At the DFT (LDA) level, tetragonal zinc tin antimonide Zn$_{4}$SnSb (P4/mmm) shows a formation energy of 0.15 eV per atom.
At the r²SCAN+rVV10 level, monoclinic barium iron copper oxide Ba$_{4}$FeCuO$_{6}$ (C2/m) shows a formation energy of -2.41 eV per atom.
According to DFT-PBEsol, orthorhombic cesium tin lead antimonide Cs$_{4}$SnPbSb$_{4}$ (I222) has a formation energy of -0.34 eV per atom.
According to DFT-r2SCAN, monoclinic rhodium indium bromide RhInBr$_{6}$ (C2) (remark: doubtful: it includes the strain energy of another functional's geometry) has a formation energy of -0.94 eV per atom.
According to DFT-r2SCAN, orthorhombic VTi$_{3}$C$_{2}$Si$_{2}$ (Pmm2) has a formation energy of -0.35 eV per atom.
At the DFT-r2SCAN level, rhombohedral ordered Ga$_{0.4}$Sc$_{0.6}$N (R3m) shows a formation energy of -1.30 eV per atom.
At the SevenNet-0 (machine-learned potential) level, tetragonal intermetallic Mg$_{3}$ZrIr$_{4}$ (P4/mmm) shows a formation energy of -0.54 eV per atom.
According to DFT-HSE06, tetragonal intermetallic Sc$_{4}$IrZn$_{3}$ (P4/mmm) has a formation energy of -0.63 eV per atom.
According to rVV10, rhombohedral ordered Mg$_{0.25}$Zn$_{0.75}$O (R$\bar{3}$m) has a formation energy of -1.83 eV per atom.
According to DFT (LDA), cubic intermetallic HfRuIrAl (F$\bar{4}$3m) has a formation energy of -0.92 eV per atom.
According to RPA@r²SCAN, hexagonal molybdenum nitride Mo$_{3}$N (P$\bar{6}$m2) has a formation energy of -0.05 eV per atom.
According to RPA@r²SCAN, Ta2PtAl3 (P3m1) has a formation energy of -0.26 eV per atom.
According to DFT-HSE06, trigonal intermetallic MgZnInSn (P3m1) has a formation energy of 0.06 eV per atom.
At the r²SCAN+rVV10 level, rhombohedral lanthanum copper silicide LaCuSi$_{2}$ (R$\bar{3}$m) (remark: doubtful: it includes the strain energy of another functional's geometry) shows a formation energy of -0.52 eV per atom.
At the SevenNet-l3i5 (machine-learned potential) level, hexagonal zirconium molybdenum nitride Zr$_{5}$MoN$_{6}$ (P$\bar{6}$m2) shows a formation energy of -1.42 eV per atom.
At the DFT-HSE06 level, cubic intermetallic NaLiAgBi (F$\bar{4}$3m) (remark: doubtful: it includes the strain energy of another functional's geometry) shows a formation energy of -0.37 eV per atom.
At the TM level, NiO2F (C2221) (remark: doubtful: it includes the strain energy of another functional's geometry) shows a formation energy of -0.81 eV per atom.
At the PET-MAD-S 1.6 (machine-learned potential) level, trigonal rubidium sodium zinc fluoride RbNaZnF$_{6}$ (P312) shows a formation energy of -2.14 eV per atom.
At the PET-OMat-S (machine-learned potential) level, rhombohedral HfNb$_{2}$Si$_{2}$C$_{5}$ (R3m) shows a formation energy of 0.06 eV per atom.
According to RPA@r²SCAN, tetragonal hafnium sulfide Hf$_{3}$S$_{2}$ (I4/mmm) has a formation energy of -1.26 eV per atom.
According to r²SCAN+SOC, trigonal hafnium tungsten carbide HfWC (P31m) has a formation energy of -0.47 eV per atom.
At the r²SCAN+rVV10+SOC level, orthorhombic Sn$_{3}$Pb$_{2}$S$_{2}$Se$_{3}$ (Imm2) (remark: doubtful: it includes the strain energy of another functional's geometry) shows a formation energy of -0.50 eV per atom.
According to optB88-vdW, AlCdIr4Si2Sr4 (I4mm, #107) (remark: doubtful: it includes the strain energy of another functional's geometry) has a formation energy of -0.59 eV per atom.
At the MS-B86bl level, monoclinic Pb$_{3}$Sn$_{3}$Se$_{2}$Te$_{4}$ (C2/m) shows a formation energy of -0.34 eV per atom.